DFT results

Tl3InNb4O8F8 (P1, No. 1) by r²SCAN+rVV10 => density 6.20 g/cm³, energy above competing phases 14 meV/atom, cohesive energy 5.50 eV/atom
TiTa3Re4 (Im-3m, No. 229) by DFT-r2SCAN => net magnetic moment 0.0 μB per atom
RuIr2 (P63/mmc) by r²SCAN+rVV10 => volume 14 Å³ per atom
PbAs2Te4 (Pnma, No. 62) by DFT-HSE06 => calculated band gap 0.5 eV